[HSE06 hybrid DFT] C-type yttrium(III) oxide, Hf-O pair (Hf_Y–O_i), in its lowest form at each charge (remark: the supercell may bias an open shell's anisotropy; unreliable, as a carrier is only weakly bound; not checked against measurements): lowest principal value of the elastic dipole (positive if it expands the crystal) (charge -2, Fermi level at the valence band top) = 1.2 eV, middle principal value of the elastic dipole (positive if it expands the crystal) (charge -2, Fermi level at the valence band top) = 4.8 eV, highest principal value of the elastic dipole (positive if it expands the crystal) (charge -2, Fermi level at the valence band top) = 5.4 eV
[DD-PBE0 on HSE06 geometries] baddeleyite-type hafnium dioxide, F-Y pair (F_O–Y_Hf), charge -1, spin 1/2, on the O site with 3 Hf at a mean 2.08 Å, about C1 symmetry, nucleus: Y with 6 O at 2.15 to 2.33 Å and 1 F at 2.24 Å, part of the defect, 4.22 Å from the atom with the most spin: net spin on the atom (in its Voronoi cell) = 0.000 electrons
[PBEsol on HSE06 geometries] monoclinic ZrO2 (space group P21/c), Ti on Zr's site next to interstitial O, charge -1, spin 1/2, about C1 symmetry, nucleus: O with 3 Zr at 2.06 to 2.12 Å, 4.46 Å from the atom with the most spin (remark: this charge is never the stable one): isotropic ¹⁷O hyperfine coupling a = -5.09 MHz, axial ¹⁷O hyperfine coupling b (A∥ = a + 2b) = -4.59 MHz, quadrupole coupling eQVzz/h of ¹⁷O = -0.59 MHz, net spin on the atom (in its Voronoi cell) = 0.029 electrons
[PBEsol ΔSCF on r2SCAN+rVV10 geometries] bare Ir(111), C atom (bonded to H and 2 C) of intact adsorbed Ir(acac)3, coverage 0.63 per nm² (remark: its lab check passed, but had no case like this; a charge-transfer final state, so the main line may lie higher): core-level C 1s binding energy (from the Fermi level, calibrated to one measured line) = 284.36 eV
[LAK on r2SCAN geometries] amorphous In-Ga-Zn oxide (In:Ga:Zn = 2:3:1), In atom (bonded to 6 O; to 5 O without the defect; 2.71 Å from the defect) at interstitial H (charge +1; as a hydroxyl; nearest metals Ga at 2.6 Å, Zn at 2.6 Å, In at 2.7 Å, In at 2.7 Å and In at 2.7 Å) (remark: such values missed their lab check, which had only other elements; a learned potential made the glass; the structure isn't a minimum in HSE06; includes a lasting rearrangement of the glass): quadrupole coupling C_Q of ¹¹⁵In = -167 MHz
[r2SCAN ΔSCF on r2SCAN+rVV10 geometries] amorphous Al2O3 with 7.2 F per nm², C atom (bonded to 3 H and C; one of 2 alike) of intact adsorbed AlMe2(OiPr), coverage 0.90 per nm² (remark: its lab check passed, but had no case like this; one small patch, and a learned potential made the glass; the surface is metastable, as it has a lower form; a bond of the surface opens): core-level C 1s binding energy (from the vacuum level of the adsorbate-free surface, calibrated to one measured line) = 290.64 eV
[rev-vdW-DF2] decomposition of SiH3Cl* to SiH2Cl* + H* over silicon-terminated NiSi2(111) with preadsorbed nickel (15.6 atoms/nm²), 1.15 nm² cell (remark: not checked against measurements): reaction energy (each species adsorbed separately) = -0.03 eV
[transition-state theory with Eckart tunneling on ωB97M-V//ωB97X-D3(BJ)] gas-phase ligand exchange between Co(TMEDA)Cl2 and SiH(CH3)3 to give CoH(TMEDA)Cl and SiCl(CH3)3, tmeda: tetramethylethylenediamine (remark: not checked against measurements): log10 of the reaction probability per collision (100 °C, high-pressure limit) = -20.3, log10 of the reaction probability per collision (200 °C, high-pressure limit) = -17.4, log10 of the reaction probability per collision (300 °C, high-pressure limit) = -15.5, log10 of the reaction probability per collision (400 °C, high-pressure limit) = -14.2
[r2SCAN+rVV10 on rescaled r2SCAN geometries] hexagonal Ti2AlC (space group P63/mmc, hexagonal), one Cl atom captured by the Al monovacancy (remark: not checked against measurements): log10 of the vacancies per host atom needed to trap half of the Cl (100 °C) = -51.8, log10 of the vacancies per host atom needed to trap half of the Cl (400 °C) = -29.4, log10 of the vacancies per host atom needed to trap half of the Cl (800 °C) = -19.0
[r2SCAN+rVV10] clean InN(0001) 2x2, In adatom model, neutral Be atom on In's site, 1.30 nm² cell (remark: includes a rearrangement of the surface; the polar slab has an unscreened field; the reference's carrier lies at the surface, so it depends on that one's depth): Bader charge of the Be atom (in an adatom's place) = 1.25 e
[r2SCAN+rVV10//rev-vdW-DF2] decomposition of CH2C(CH2)N* to CH2CN* + CH2* on the (111) face of NiSi terminated by both nickel and silicon and carrying 2.6 Ni adatoms per square nanometer, 1.16 nm² cell (remark: not checked against measurements): reaction energy (each species adsorbed separately) = 0.15 eV
[PBEsol on HSE06 geometries] Si3N4/Al0.25Ga0.75N system (polar Al0.25Ga0.75N orientations), N vacancy (charge +1; 3.3 Å into the Al0.25Ga0.75N from the interface at the N face (000-1) of Al0.25Ga0.75N; nearest its centre are Ga at 1.8 Å, Ga at 1.9 Å and Ga at 2.1 Å) in a stack (remark: atoms' shifts narrowly missed their lab check; one small model of the interface): initial-state N 1s binding-energy shift caused by the defect (mean over 2 atoms 3.1 Å from the defect's centre, the lower in value of 2 sorts there) = 0.45 eV, initial-state N 1s binding-energy shift caused by the defect (one atom 3.1 Å from the defect's centre, the higher in value of 2 sorts there) = 0.51 eV, initial-state N 1s binding-energy shift caused by the defect (mean over 2 atoms 3.2 Å from the defect's centre, the lower in value of 2 sorts there) = 0.37 eV, initial-state N 1s binding-energy shift caused by the defect (mean over 2 atoms 3.2 Å from the defect's centre, the higher in value of 2 sorts there) = 0.43 eV, initial-state N 1s binding-energy shift caused by the defect (mean over 3 atoms 3.3 Å from the defect's centre) = 0.49 eV, initial-state Ga 2p binding-energy shift caused by the defect (one atom 3.3 Å from the defect's centre) = 0.29 eV
[HSE06 on r2SCAN geometries] cubic BAs (boron monoarsenide) (space group F-43m, cubic), O_As at the As core of the 90° Shockley partial dislocation, Burgers vector 1/6⟨112⟩, line along ⟨110⟩, glide plane (111), core structure: glide set, with the double-period reconstruction, one defect per 13.5 Å of line (remark: the same calculation in r2SCAN missed its lab check in Si; includes the potential of a charged line, which depends on the cell; an electronic state is unsure): binding energy to the dislocation (positive if they attract, Fermi level 46% of the way up the gap, charge -1 at the core and 0 in the bulk) = 3.62 eV, binding energy to the dislocation (positive if they attract, charge -1) = 3.76 eV
[HSE06 on r2SCAN geometries] amorphous multicomponent oxide with In, Ga and Zn cations in a mole ratio of 4:1:1, 102 O atoms, defect-free, quenched sample 6 (remark: such values missed their lab check; a learned potential made the glass): mean size of the quadrupole coupling C_Q of ¹⁷O (over all) = 3.45 MHz, mean size of the quadrupole coupling C_Q of ¹⁷O (over the 39 bonded to 3 metals) = 4.80 MHz, mean size of the quadrupole coupling C_Q of ¹⁷O (over the 60 bonded to 4 metals) = 2.65 MHz, mean size of the quadrupole coupling C_Q of ¹⁷O (over the 3 bonded to 5 metals) = 2.07 MHz
[HSE06 hybrid DFT] Si vacancy with added 2 H near the interface of pseudomorphic Si0.75Ge0.25 on Si(001), 3.4 Å into the Si0.75Ge0.25 from interface 1 (remark: one site in one model; not checked against measurements): passivation reaction energy (negative if exothermic) exchanging atoms with H2 molecules (Fermi level at mid-gap of Si0.75Ge0.25) = -1.34 eV
[TASK on r2SCAN geometries] α-Ga2O3 (R-3c) with W on 3.12% of the Ga sites (1.3×10²¹ cm⁻³), periodic array of neutral dopants, at the undoped r2SCAN lattice, site symmetry 3, no spin-orbit coupling (remark: not checked against measurements; other states lie between the host-like edges): calculated change in the band gap on doping (between the host-like band edges) = 0.113 eV